Computed values

- Cs₂NaYbI₆ (space group Fm-3m): r2SCAN+rVV10 average electron effective mass 0.85 m₀
- Mg₂ZnHgSSe₃ (space group Pm), under 1 GPa: LMBJ average electron effective mass 0.21 m₀
- Sn₃As₄ (space group P-43m), under 1 GPa: PBEsol+D3 average electron effective mass 0.24 m₀
- ordered Sc₀.₂₅Al₀.₇₅N (space group R3m), -1.5% biaxial strain parallel to (11-20): AK13 average electron effective mass 1.77 m₀
- PbSnMgSe₃ (space group I4mm): GGA-PBEsol (remark: doubtful: the gap is so narrow that the bands may be inverted) average electron effective mass 0.21 m₀
- AsNO (space group I2₁2₁2₁), lattice fixed to that of PNO: HSE average electron effective mass 0.41 m₀
- MgSn₅Te₆ (space group C2/m): r²SCAN average electron effective mass 0.22 m₀
- YTaN₂O (space group P3₂21): HLE17 average electron effective mass 0.55 m₀
- MgPbHg₂Te₄ (space group I-42m): r²SCAN average electron effective mass 0.24 m₀
- BeHg₃S₄ (space group P-43m), +1.2% biaxial strain parallel to (001): r²SCAN average electron effective mass 0.11 m₀
- C₁₈H₁₀Cl₂O₂S₂ (space group P-1): HSE06+D3(BJ) (remark: doubtful) average electron effective mass 5.06 m₀
- WGeO4 (space group Pnna), +1% biaxial strain in the (001) plane: r²SCAN (remark: doubtful: the result may have an error that comes from the set-up or the analysis) average electron effective mass 2.36 m₀